Computed values

- C4 Ta1 Zr4 (I4/m), (100) facet, 7.3-Å-thick slab: hybrid DFT (HSE06) (remark: doubtful: it includes the strain energy of another functional's geometry) γ_surf 2.38 J/m²
- Hg1 Se4 Si1 Tl2 (I-42m), (100) facet, 11.9-Å-thick slab: MACE-MPA-0 (machine-learned potential) γ_surf 0.13 J/m²
- In2 Mg1 Rh3 (P-3m1), (10-10) facet, 7.7-Å-thick slab: DFT (PBEsol) γ_surf 2.00 J/m²
- Cd5 O6 Zn1 (C2/m), (010) facet, 4.9-Å-thick slab: HISS γ_surf 1.50 J/m²
- C1 N1 Sc4 (C2/m), (010) facet, 8.1-Å-thick slab: hybrid DFT (HSE06) (remark: doubtful: it includes the strain energy of another functional's geometry) γ_surf 2.01 J/m²
- Nb1 Ta1 W6 (Imm2), (100) facet, 7.9-Å-thick slab: HSE12s (remark: doubtful: it includes the strain energy of another functional's geometry) γ_surf 4.27 J/m²
- Ag1 Pt2 Zn2 (P4/mbm), (100) facet, 11.0-Å-thick slab: r2SCAN+SOC (remark: doubtful: it includes the strain energy of another functional's geometry) γ_surf 1.63 J/m²
- Ca3 In1 N3 (Cmcm), (001) facet, 5.0-Å-thick slab: DFT (PBEsol) γ_surf 0.63 J/m²
- Ga1 Rh6 Sc5 (Immm), (001) facet, 6.7-Å-thick slab: DFT (PBEsol) γ_surf 1.89 J/m²
- α-cristobalite silicon(IV) oxide (P41212), (001) facet, 7.0-Å-thick slab: DFT (PBEsol) γ_surf 2.04 J/m²; vs experiment: SiO2 (amorphous): mean surface energy 0.259 J/m² (296 K, heat of solution)
- Cu1 La3 (P4/mmm), (110) facet, 7.7-Å-thick slab: r2SCAN+SOC γ_surf 0.77 J/m²
- Co5Al (P-62m), (10-10) surface, 7.4 Å film: DFT (r2SCAN) γ_surf 2.54 J/m²
- Pb4 S5 Sn1 (I4/m), (110) facet, 19.7-Å-thick slab: DFT (r2SCAN) γ_surf 0.27 J/m²
- As5 Ga6 P1 (Cm), (010) facet, 17.9-Å-thick slab: DFT (PBEsol) γ_surf 0.71 J/m²
- Cu1 Ni1 Ru1 (Imm2), (010) facet, 9.0-Å-thick slab: MACE-MPA-0 (machine-learned potential) γ_surf 2.05 J/m²
- Nb1 O5 V1 (P4/nmm), (100) facet, 10.2-Å-thick slab: DFT (PBEsol) γ_surf 0.73 J/m²